Calculated properties

Ba7LaSi16 (P-3m1) | r²SCAN+rVV10 | net magnetic moment μ: 0.0 μB per atom